Computed values

## clean Si(111)-2×2 with adatoms, band of the Si-Si stretch of SiH2 bonded to C and Si (mixed with the motion of the slab's own bonds; one mode per cell) at the reacting site after the step SiH3CH3(g) → SiH2CH3* + H* (at an adatom and the nearest rest atom (bare Si and bare Si)), 1.5 nm² cell
DFT-PBEsol results
remark: the product may have lower forms
mean internuclear distance r of the bonds taking part in the stretch: 2.354 Å

## amorphous SiO2 bearing 4.1 fluorine atoms per square nanometer, reaction RuO4 → RuO4* (with its Ru=O added across a bond of the surface's Si, which opens), 1.45 nm² cell, gas at 10 Pa
transition-state theory on ωB97M-V//r2SCAN+rVV10 results
remark: r2SCAN+rVV10 missed its lab check on sticking probabilities; a higher saddle may lie on the way; an unconfirmed saddle; its electronic state is in doubt; one patch of a glass that a learned potential made; the product is barely a minimum; the slab has a lower form; with estimated vibrations
log10 of the reverse rate constant in s⁻¹ at 250 °C: 12.6

## the reaction CNC(CH2)NC* → CNCNC* + CH2* on Ni(111)
rev-vdW-DF2 results
transition-state C–C bond length for the bond being broken: 2.07 Å
magnitude of the imaginary vibrational wavenumber at the saddle point, slab kept rigid: 383 cm⁻¹
q_ads(TS), net Bader charge: -1.33 e
ΔE_ZPE‡ for the forward reaction: -0.17 eV

## Si–O bond scission by water in the aqueous phase for silicon oxynitride modeled as the SiF3-OSi(NH2)3 cluster, 3 further explicit waters, in pure water, associative path
ωB97M-V/C-PCM//B3LYP-D4 results
remark: this method missed its lab check; a lower path may exist
ΔG‡ at 25 °C (maximum rise in G from the reactants or any prior minimum): 55.6 kJ/mol
lg(k/s⁻¹) per bond from Eyring theory in pure H2O at 25 °C: 3.0

## bare Mo(110) slab, Mo(CO)6 adsorbed on a full inhibitor layer of butanoic acid (bound by nPrCOOH → C4H7O* + O* + ½ H2; 3.9 per nm²), 1.54 nm² cell, gas at 10 Pa
transition-state theory on rev-vdW-DF2//r2SCAN+rVV10 results
remark: not checked against measurements; with estimated vibrations
log10(equilibrium coverage) of the molecularly adsorbed species at 250 °C, as a fraction of sites and with reactions neglected: -9.7

## elementary step Ru(C2H5)(CO)* + * → Ru(C2H5)* + CO* on Ru(0001)
rev-vdW-DF2 results
transition-state Ru–C bond length for the bond being broken: 2.31 Å
magnitude of the imaginary vibrational wavenumber at the saddle point, slab kept rigid: 175 cm⁻¹
q_ads(TS), net Bader charge: -0.24 e
ΔE_ZPE‡ for the forward reaction: -0.02 eV

## a free-standing (111) film of 8 cation layers cut from polar orthorhombic (Pca21) Hf0.5Zr0.5O2, polar axis c, Hf and Zr in alternate planes, with 4 × (O replaced by 2 F) on each face per 45 Å² cell
r2SCAN+rVV10 results
remark: not checked against measurements
mean bond length of F bound to 1 cation (at the polarization's negative face): 1.89 Å
mean Bader charge of F bound to 1 cation (at the polarization's negative face): -0.65 e
⟨dM–F⟩ for μ_2-F at the negative polar surface: 2.18 Å
average Bader charge of 2-fold cation-coordinated fluorine at the negatively polarized surface: -0.74 e
⟨dM–F⟩ for μ_3-F at the negative polar surface: 2.19 Å
average Bader charge of 3-fold cation-coordinated fluorine at the negatively polarized surface: -0.78 e

## amorphous InGaZnO4 surface at a coverage of 6.9 OH per nm², C atom (in C2H6GaO; bonded to 3 H and C) of the adsorbed product of the step O-GaEt2* + H2O → O-GaEt(OH)* + C2H6 (earlier: GaEt3 binds at O-H and loses Et as C2H6), coverage 0.86 per nm²
HSE06 ΔSCF on r2SCAN+rVV10 geometries results
remark: its lab check passed, but had no case like this; one small patch, and a learned potential made the glass; the surface is metastable, as it has a lower form; the product may have lower forms
BE(C 1s) relative to E_vac of the surface prior to adsorption (single-line experimental calibration): 290.16 eV

## first intermediate in the aqueous cleavage of the Si-O bond of SiF3-OB(OH)3⁻ (a cluster model of borosilicate glass) by HF with H3O⁺, 3 further explicit waters, etchant at 1 mol/L, its parts already together, associative path; at this point: adduct
B3LYP-D4/C-PCM results
interatomic distance r(Si-O) for the bond to the departing group: 1.628 Å

## polar orthorhombic (Pca21) HfO2 with Al on 6.25% of the cation sites and Nb on 6.25% of the cation sites, stress-free, one quasi-random Hf28Al2Nb2O64 cell, single domain, axis 1 the long one and 3 along the polarization as counted from fluorite
r2SCAN+rVV10 results
remark: not checked against measurements
piezoelectric modulus e33: -1.57 C m⁻²
piezoelectric modulus e31: -2.43 C m⁻²
piezoelectric modulus e32: -1.72 C m⁻²
piezoelectric modulus e15: -0.41 C m⁻²
piezoelectric modulus e24: 0.68 C m⁻²

## tetragonal (P42/nmc) Hf0.5Zr0.5O2 with Al on 12.5% of the cation sites, Ge on 6.25% of the cation sites and compensating vacancies on 3.12% of the O sites, stress-free, one quasi-random Hf13Zr13Al4Ge2O62 cell
r2SCAN+rVV10 results
remark: the tetragonal cell is distorted, and is tetragonal only on average
effective coordination number around Al: 4.7
mean interatomic distance from Al to its bonded neighbors: 1.847 Å
effective coordination number around Hf: 6.6
mean interatomic distance from Hf to its bonded neighbors: 2.131 Å
effective coordination number around Zr: 6.4
mean interatomic distance from Zr to its bonded neighbors: 2.137 Å

## free-standing (-111) slab of monoclinic (P21/c) HfO2 with 6 cation layers, bare, doped with 1 Ce for Hf per 44 Å² cell, dopants in the second cation layer
one-shot HSE06 on r2SCAN+rVV10 orbitals and geometries results
remark: not checked against measurements; the k-mesh can miss a band edge
ionization potential (IP) at the face nearest the dopants: 7.59 eV
ionization energy at the surface far from the dopants: 7.60 eV
electron affinity χ on the dopant side: 3.08 eV
depth of the conduction band minimum below the vacuum level of the far face: 3.09 eV
computed VBM–CBM gap (counting any surface states): 4.51 eV